* polar orthorhombic HfO2 (Pca21, no. 29), zirconium–tantalum complex (Zr_Hf–Ta_Hf), charge -1, spin 1, about C1 symmetry, nucleus: Hf with 7 O at 2.05 to 2.23 Å, 3.42 Å from the atom with the most spin: r2SCAN on HSE06 geometries (remark: the electron may be partly the host's own) local spin population from Voronoi analysis 0.014 electrons
* diamond cubic Si (Fd-3m), Bi on Si's site next to a vacancy of Si, charge +1, spin 1, about Cs symmetry, nucleus: Si with 4 Si at 2.36 to 2.37 Å, 3.83 Å from the atom with the most spin, mean of 2 alike: r2SCAN on HSE06 geometries (remark: the ground state is unsure) local spin population from Voronoi analysis 0.032 electrons
* 4H-SiC (P63mc), C on Si's site next to Si on C's site, 4H polytype, charge +1, spin 1/2, on the hexagonal site of C and the quasi-cubic site of Si, about Cs symmetry, nucleus: C with 4 Si at 1.85 to 1.90 Å, 3.2 Å from the atom with the most spin, mean of 2 alike: r2SCAN on HSE06 geometries local spin population from Voronoi analysis 0.026 electrons
* ordered Hf0.5Zr0.5O2 (Pc, no. 7), tantalum–aluminum complex (Ta_Hf–Al_Zr), polar orthorhombic phase, Hf and Zr in alternate (001) planes, charge +1, spin 1/2, about C1 symmetry, nucleus: Hf with 7 O at 2.01 to 2.32 Å, 2.32 Å from the atom with the most spin: DD-PBE0 on HSE06 geometries (remark: a lower, rearranged state exists) local spin population from Voronoi analysis -0.007 electrons
* rutile SnO2 (P42/mnm), Sc on Sn's site, charge +1, spin 1, about C2v symmetry, nucleus: Sn with 6 O at 2.06 to 2.08 Å, 3.61 Å from the atom with the most spin, mean of 4 alike: DD-PBE0 on HSE06 geometries local spin population from Voronoi analysis 0.000 electrons